Simulation summary

| formula | space group | method | result |
|---|---|---|---|
| MgCu<sub>2</sub>O<sub>4</sub> | R3m, rhombohedral | r²SCAN | number of electrons in occupied 3d states per Cu atom 8.9; occupied Cu 3d band centre relative to E<sub>F</sub> -3.58 eV; number of electrons in occupied 2p states per O atom 5.1; occupied O 2p band centre relative to E<sub>F</sub> -3.23 eV |
| C3H9IN6O | P-1 | r2SCAN+rVV10 | number of electrons in occupied 2p states per N atom 3.7; nitrogen 2p band centre (filled states only, valence band top at zero) -5.02 eV; number of electrons in occupied 5p states per I atom 5.7; iodine 5p band centre (filled states only, valence band top at zero) -0.34 eV |
| TiNb6Rh2 | C2/m | r²SCAN | number of electrons in occupied 3d states per Ti atom 2.7; occupied Ti 3d band centre relative to E<sub>F</sub> -2.09 eV; number of electrons in occupied 4d states per Nb atom 4.2; occupied Nb 4d band centre relative to E<sub>F</sub> -2.19 eV; number of electrons in occupied 4d states per Rh atom 8.2; occupied Rh 4d band centre relative to E<sub>F</sub> -3.34 eV |
| Ag<sub>2</sub>RbPSe<sub>3</sub>S | Cm, monoclinic | r2SCAN+rVV10 | number of electrons in occupied 4p states per Rb atom 6.0; rubidium 4p band centre (filled states only, valence band top at zero) -10.94 eV; number of electrons in occupied 4d states per Ag atom 9.9; silver 4d band centre (filled states only, valence band top at zero) -3.78 eV; number of electrons in occupied 3p states per P atom 2.9; number of electrons in occupied 4p states per Se atom 4.7 |
| LaIr4Ge2 | P42/mnm | r²SCAN | number of electrons in occupied 5d states per La atom 2.3; occupied La 5d band centre relative to E<sub>F</sub> -3.35 eV; number of electrons in occupied 4f states per La atom 0.2; occupied La 4f band centre relative to E<sub>F</sub> -2.08 eV; number of electrons in occupied 5d states per Ir atom 7.9; occupied Ir 5d band centre relative to E<sub>F</sub> -3.43 eV |
| Au2GaSn | Pmmn | r²SCAN | number of electrons in occupied 5d states per Au atom 9.6; occupied Au 5d band centre relative to E<sub>F</sub> -5.24 eV; number of electrons in occupied 4s states per Ga atom 1.4; occupied Ga 4s band centre relative to E<sub>F</sub> -6.34 eV; number of electrons in occupied 4p states per Ga atom 2.1; occupied Ga 4p band centre relative to E<sub>F</sub> -3.71 eV |
| Ga<sub>4</sub>IrRh<sub>2</sub>Sr | R-3m, rhombohedral | r²SCAN | number of electrons in occupied 4d states per Rh atom 8.4; occupied Rh 4d band centre relative to E<sub>F</sub> -2.63 eV; number of electrons in occupied 5d states per Ir atom 8.1; occupied Ir 5d band centre relative to E<sub>F</sub> -3.27 eV; number of electrons in occupied 4s states per Ga atom 1.1; occupied Ga 4s band centre relative to E<sub>F</sub> -6.99 eV |
| CaZn<sub>2</sub>As<sub>2</sub>O<sub>8</sub> | P-1, triclinic | r²SCAN | number of electrons in occupied 3d states per Zn atom 9.9; zinc 3d band centre (filled states only, valence band top at zero) -3.93 eV; number of electrons in occupied 4s states per As atom 0.5; arsenic 4s band centre (filled states only, valence band top at zero) -8.33 eV; number of electrons in occupied 4p states per As atom 1.2; arsenic 4p band centre (filled states only, valence band top at zero) -4.49 eV |
| K2Am2Ti3O10 | Fmm2 | r²SCAN | number of electrons in occupied 3p states per K atom 5.9; potassium 3p band centre (filled states only, valence band top at zero) -13.19 eV; number of electrons in occupied 6d states per Am atom 1.1; americium 6d band centre (filled states only, valence band top at zero) -4.29 eV; number of electrons in occupied 5f states per Am atom 6.2; americium 5f band centre (filled states only, valence band top at zero) -0.92 eV |
| Lu2W3O12 | Pbcn | r²SCAN | number of electrons in occupied 5d states per Lu atom 1.1; lutetium 5d band centre (filled states only, valence band top at zero) -2.52 eV; number of electrons in occupied 4f states per Lu atom 14; lutetium 4f band centre (filled states only, valence band top at zero) -0.98 eV; number of electrons in occupied 5d states per W atom 3.1; tungsten 5d band centre (filled states only, valence band top at zero) -3.31 eV |
| skutterudite Os<sub>4</sub>CeSb<sub>12</sub> | - | r²SCAN | number of electrons in occupied 5s states per Sb atom 1.6; occupied Sb 5s band centre relative to E<sub>F</sub> -9.21 eV; number of electrons in occupied 5p states per Sb atom 3.2; occupied Sb 5p band centre relative to E<sub>F</sub> -2.98 eV |
| Al<sub>3</sub>GaW<sub>3</sub>Ge<sub>2</sub> | C2, monoclinic | r²SCAN | number of electrons in occupied 3p states per Al atom 2.1; occupied Al 3p band centre relative to E<sub>F</sub> -4.34 eV; number of electrons in occupied 4s states per Ge atom 1.2; occupied Ge 4s band centre relative to E<sub>F</sub> -9.12 eV; number of electrons in occupied 4p states per Ge atom 2.8; occupied Ge 4p band centre relative to E<sub>F</sub> -4.17 eV |
| ZrGeSeS<sub>3</sub> | Cmc2<sub>1</sub>, orthorhombic | r2SCAN+rVV10 | number of electrons in occupied 3p states per S atom 4.3; sulfur 3p band centre (filled states only, valence band top at zero) -3.76 eV |
| RhPt3Sn2 | Pmc21 | r²SCAN | number of electrons in occupied 4d states per Rh atom 8.5; occupied Rh 4d band centre relative to E<sub>F</sub> -2.24 eV; number of electrons in occupied 5d states per Pt atom 9.1; occupied Pt 5d band centre relative to E<sub>F</sub> -3.47 eV; number of electrons in occupied 5s states per Sn atom 1.3; occupied Sn 5s band centre relative to E<sub>F</sub> -8.57 eV |
| Co5Pd | C2/m | r²SCAN | number of electrons in occupied 3d states per Co atom 7.7; occupied Co 3d band centre relative to E<sub>F</sub> -2.88 eV; number of electrons in occupied 4d states per Pd atom 9.3; occupied Pd 4d band centre relative to E<sub>F</sub> -3.97 eV |
| GaFe<sub>7</sub>N<sub>2</sub> | Fm-3m, cubic | r²SCAN | number of electrons in occupied 3d states per Fe atom 6.7; occupied Fe 3d band centre relative to E<sub>F</sub> -2.95 eV; number of electrons in occupied 4s states per Ga atom 1.3; occupied Ga 4s band centre relative to E<sub>F</sub> -7.95 eV; number of electrons in occupied 4p states per Ga atom 2.7; occupied Ga 4p band centre relative to E<sub>F</sub> -3.90 eV |